EtNH2 adsorbed on α-quartz SiO2(0001) with 9.7 geminal silanols per nm², adsorbed as the whole molecule, 0.70 per square nanometre
functional: RPBE-D3//r²SCAN+rVV10
remark: the same calculation in r2SCAN+rVV10 missed its lab check
E_ads (negative for stable adsorption): -0.70 eV

BHF2(ads) on Mo(321)
functional: optB88-vdW//rev-vdW-DF2
remark: the same calculation in rev-vdW-DF2 missed its lab check
adsorption energy (negative values indicate binding): -1.15 eV
E_f [HF(g)/BH3(g)/H2(g) reference]: -4.16 eV

Al(CH3)3 adsorbed on Al-terminated RuAl(100) precovered with 1.9 tmm per nm², 1.07 nm² cell, tmm: trimethylenemethane
functional: rev-vdW-DF2
remark: this method missed its lab check on clean surfaces
adsorption energy (negative values indicate binding): -1.50 eV
weakening of adsorption relative to the clean surface (positive if weaker): -0.01 eV

aniline adsorbed on bare In0.5Ga0.5As(110), adsorbed as the whole molecule, 0.69 per square nanometre
functional: rev-vdW-DF2//r²SCAN+rVV10
remark: the same calculation in r2SCAN+rVV10 missed its lab check; the alloy is an ordered stand-in
E_ads (negative for stable adsorption): -1.13 eV

H2S adsorbed on an amorphous Si3N4 surface carrying 4.3 NH2 and 4.3 NH groups per nm², adsorbed as the whole molecule, 0.86 per square nanometre
functional: HSE06-D3//r²SCAN+rVV10
remark: not checked against measurements; one small patch, and a learned potential made the glass; the surface is metastable, as it has a lower form
E_ads (negative for stable adsorption): -0.61 eV

BCl3 adsorption on TiN(111) carrying a complete O overlayer in the positions of the next N plane, adsorbed as the whole molecule, 1.08 per square nanometre
functional: r²SCAN+rVV10
remark: not checked against measurements; an idealized termination
E_ads (negative for stable adsorption): -0.40 eV

Cu(iPr-amd) adsorbed on Al-terminated θ-CuAl2(001) precovered with 6.6 CH3 per nm², 1.83 nm² cell, iPr-amd: N,N'-diisopropylacetamidinate
functional: rev-vdW-DF2
remark: this method missed its lab check on clean surfaces; the surface itself rearranges; the layer rearranges into a higher form than its reference, and a lower one may exist
adsorption energy (negative values indicate binding): -3.27 eV
weakening of adsorption relative to the clean surface (positive if weaker): 1.04 eV

Zn(C2H5)(dmap) adsorbed on Ni(111), dmap: 1-dimethylamino-2-propoxide
functional: rev-vdW-DF2
remark: this method missed its lab check
adsorption energy (negative values indicate binding): -2.31 eV
formation energy w.r.t. Zn(s) + CH4(g) + H2O(g) + NH3(g) + H2(g): 4.09 eV

W(CO)6/Si(100)-(2×1)-Cl (one Cl bonded to each dimer atom), adsorbed as the whole molecule, 0.85 per square nanometre
functional: rev-vdW-DF2//r²SCAN+rVV10
remark: not checked against measurements
E_ads (negative for stable adsorption): -0.18 eV

Ta(NMe2)5 adsorbed on bare amorphous InGaZnO4, adsorbed as the whole molecule, 0.86 per square nanometre
functional: ωB97M-V//r²SCAN+rVV10
remark: not checked against measurements; partly dissociated, with a bond stretched by over 18%; one small patch, and a learned potential made the glass; at best metastable, as a reacted form is lower in r2SCAN+rVV10; a bond of the surface opens
E_ads (negative for stable adsorption): -3.71 eV

atomic H adsorbed on hydroxylated α-Al2O3(1-102), with 4.1 terminal OH and 4.1 bridging OH per nm², θ = 0.82 nm⁻²
functional: HSE06-D3//r²SCAN+rVV10
remark: not checked against measurements
E_ads (negative for stable adsorption): -0.67 eV
adsorption energy using one-half the total energy of free H2 as the zero: 1.59 eV

CO adsorbed on AlN(0001), with NH2 on three in four of the top Al atoms and NH3 on the rest, coverage 1.00 per nm², intact
functional: RPBE-D3//r²SCAN+rVV10
remark: not checked against measurements; the slab has an unscreened polarization field
E_ads (negative for stable adsorption): -0.15 eV

AlEt3 adsorbed on bare anatase TiO2(101), adsorbed as the whole molecule, 0.86 per square nanometre
functional: r²SCAN+rVV10
remark: not checked against measurements; counts from the monomer, though the vapour can be largely dimers; at best metastable, as a reacted form is lower in r2SCAN+rVV10
E_ads (negative for stable adsorption): -2.02 eV

ZnEt2 adsorbed on amorphous HfO2 with 6.7 OH per nm², coverage 0.84 per nm², intact
functional: r²SCAN+rVV10
remark: not checked against measurements; one small patch, and a learned potential made the glass
E_ads (negative for stable adsorption): -1.07 eV

Ni/Si-terminated NiSi(111) with adsorbed CH3NC(CH3)NCH2
functional: r²SCAN+rVV10//rev-vdW-DF2
remark: the same calculation in rev-vdW-DF2 missed its lab check
adsorption energy (negative values indicate binding): -3.65 eV
E_f [CH4(g)/NH3(g)/H2(g) reference]: 3.27 eV

InEt3 adsorbed on hydroxylated wurtzite ZnO(0001), with 5.6 bridging OH per nm², coverage 0.92 per nm², intact
functional: RPBE-D3//r²SCAN+rVV10
remark: not checked against measurements; the slab has an unscreened polarization field; at best metastable, as a reacted form is lower in r2SCAN+rVV10; a bond of the surface opens
E_ads (negative for stable adsorption): -1.83 eV

Al/Ni-terminated NiAl(110) with adsorbed CO2
functional: RPBE//rev-vdW-DF2
remark: the same calculation in rev-vdW-DF2 missed its lab check
adsorption energy (negative values indicate binding): 0.19 eV
E_f [H2O(g)/CH4(g)/H2(g) reference]: 2.21 eV

AlMe2Cl adsorbed on Cu(100), with half a layer of Cl in fourfold hollows (c(2×2)), coverage 0.99 per nm², intact
functional: rev-vdW-DF2
remark: not checked against measurements; counts from the monomer, though the vapour can be largely dimers
E_ads (negative for stable adsorption): -0.51 eV

Si2H6 adsorbate on the silicon-terminated (111) face of C54-structured TiSi2 already covered by 8.8 additional silicon atoms per square nanometer, periodic surface cell of 1.36 square nanometres
functional: r²SCAN+rVV10//rev-vdW-DF2
remark: the same calculation in rev-vdW-DF2 missed its lab check on clean surfaces
adsorption energy (negative values indicate binding): -0.34 eV

Mo(CO)6 on hydroxylated hexagonal La2O3(0001) at 10.0 OH nm⁻², adsorbed as the whole molecule, 0.83 per square nanometre
functional: r²SCAN+rVV10
remark: not checked against measurements; one of several forms of this termination; the surface is metastable, as it has a lower form; a bond of the surface opens
E_ads (negative for stable adsorption): -1.34 eV

Al(CH3CH(CH2)CH3)2Br surface species on the (Al,Sc)-terminated Al3Sc(111) facet
functional: r²SCAN+rVV10//rev-vdW-DF2
remark: the same calculation in rev-vdW-DF2 missed its lab check
adsorption energy (negative values indicate binding): -1.98 eV
ΔE_form (ref. Al(s), HBr(g), CH4(g), H2(g)): 2.62 eV

InMe3 adsorbed on a free monolayer of MoS2, with one top S in 16 missing, adsorbed as the whole molecule, 0.72 per square nanometre
functional: rev-vdW-DF2//r²SCAN+rVV10
remark: not checked against measurements
E_ads (negative for stable adsorption): -0.59 eV

Hf(NMe2)4 adsorbed on bare Ge(100), with buckled dimers (p(2×2)), coverage 0.78 per nm², intact
functional: RPBE-D3//r²SCAN+rVV10
remark: the same calculation in r2SCAN+rVV10 missed its lab check
E_ads (negative for stable adsorption): -1.95 eV

SiMe3(NEt2) adsorbed on amorphous Si2N2O with 1.7 NH2, 3.4 OH and 3.4 NH per nm², coverage 0.85 per nm², intact
functional: rev-vdW-DF2//r²SCAN+rVV10
remark: not checked against measurements; one small patch, and a learned potential made the glass; the surface is metastable, as it has a lower form
E_ads (negative for stable adsorption): -0.72 eV